First-principles data

HSE06 run on Cs₂Zn₂O₃ (C2/m) finished: computed bandgap = 2.80 eV
HSE06 run on Na₂ThOs₄Si₂P₂ (P4/nmm) finished: computed bandgap = 0.00 eV
HSE06 run on Ca3CdZnAs2Se2 (R3m) finished: computed bandgap = 1.54 eV
DD-RSH-CAM with spin-orbit coupling run on Be₂AsN₃ (Cmc2₁) finished: computed bandgap = 5.85 eV
HSE06 run on CsCl-type KI finished: computed bandgap = 4.41 eV; vs experiment: KI (rock salt, Fm-3m): band gap = 6.34 eV (mostly low-temperature values)
DD-RSH-CAM with spin-orbit coupling run on PbPtTeO₆ (P3̄1c) finished: computed bandgap = 3.94 eV
r2SCAN run on Ni₃Ga₃Ge (R3̄m) finished: computed bandgap = 0.00 eV
GW (G₀W₀@r2SCAN) run on La₃AlO₆ (Cmc2₁) finished: computed bandgap = 6.85 eV
HSE06 run on InReN₂ (Imma) finished: computed bandgap = 0.00 eV
HSE06 run on NaAgBeSiS4 (I-4) finished: computed bandgap = 3.51 eV
r2SCAN+rVV10 run on HgCd₃Te₄ (Amm2) finished: computed bandgap = 0.76 eV; vs experiment: Cd0.75Hg0.25Te (alloy, F-43m): optical gap = 1.15 eV (film, electrodeposited as x = 0.72, annealed at 300 C with Hg loss, optical absorption)
HSE06 run on Pb₁₅ZnS₃₂ (C2) finished: computed bandgap = 0.88 eV
r2SCAN run on La₂Cu₂Te (R3̄m) finished: computed bandgap = 0.00 eV
r2SCAN0 run on SrSc₇In₇TiF₄₈ (P1) finished: computed bandgap = 7.14 eV
HSE06 run on Rb2SrCa6 (P-3m1) finished: computed bandgap = 0.00 eV
r2SCAN+rVV10 run on VO₂Cl (P4/n) finished: computed bandgap = 1.80 eV
HSE06 run on Ca₂MnTiO₆ (P2₁/c) finished: computed bandgap = 3.20 eV
r2SCANh run on Cd31Be7Ga2S40 (P1) finished: computed bandgap = 0.87 eV
r2SCAN run on Ag₂CdGeSeS₃ (Pc) finished: computed bandgap = 1.14 eV
DD-r2SCANH run on 27H-SiC (P3m1) finished: computed bandgap = 2.34 eV; vs experiment: SiC (phase not stated): band gap = 3.26 eV
r2SCAN run on Ag₃SF (R3c) finished: computed bandgap = 0.69 eV
DD-RSH-CAM with spin-orbit coupling run on Al₂O₂(TeO₃) (P1̄) finished: computed bandgap = 5.41 eV
r2SCAN run on Hf₇Al₂C₅ (R3̄m) finished: computed bandgap = 0.00 eV
HSE06 run on BeSi₄O₉ (P1̄) finished: computed bandgap = 7.54 eV
PBEsol run on LiAl₇O₂N₆ (P2/m) finished: computed bandgap = 3.81 eV
HSE06 run on Ra₂MgH₂S₂ (Pnma) finished: computed bandgap = 3.69 eV
r2SCAN run on SrSc₂S₄ (Cmcm) finished: computed bandgap = 1.23 eV
HSE06 run on (As4SeS2)(As4S3) (P1) finished: computed bandgap = 2.69 eV
r2SCAN run on ScNi (Pnma) finished: computed bandgap = 0.00 eV
r2SCAN run on Ta₂PdC (P3̄m1) finished: computed bandgap = 0.00 eV
HSEsol run on RbKNaTlF₆ (P1̄) finished: computed bandgap = 5.66 eV
HSE06 run on CsMgBi (P63/mmc) (remark: without spin-orbit coupling) finished: computed bandgap = 0.63 eV